Computed values

| Compound | Symmetry | Method | Computed band gap [eV] |
|---|---|---|---|
| Ca20PbHgSn6As6Se18 | P-31m | HSE06 hybrid DFT | 1.19 |
| Cs₂CuAlCl₅F | P1̄ | HSE06 hybrid DFT | 4.82 |
| Cs₂ZnO₂ | I4/mmm | HSE06 hybrid DFT | 3.48 |
| La₆Zn₄O₁₃ | Cm | r2SCANh | 2.77 |
| Ca4Al6O13 | I-43m | HSEsol | 5.55 |
| (NH₄)₃RbSn₄Cl₁₂ | P1 | r2SCAN meta-GGA | 3.78 |
| Bi12AlO20 | I23 | r2SCAN+rVV10 | 0.00 |
| Hg₂In₃₀O₄₆(O₂) | P1 | HSE06 hybrid DFT | 1.74 |